First-principles data

tetragonal Cu2MgSnS4 (I-42m) was studied in r2SCAN meta-GGA, where its bulk modulus equals 71 GPa.
orthorhombic RbCu2TaSe4 (Ama2) was studied in r2SCAN+rVV10, where its bulk modulus equals 26 GPa.
orthorhombic Rb2AgTaS4 (Fddd) was studied in r2SCAN+rVV10, where its bulk modulus equals 20 GPa.
KZnAs (P63/mmc) was studied in r2SCAN+rVV10, where its bulk modulus equals 38 GPa.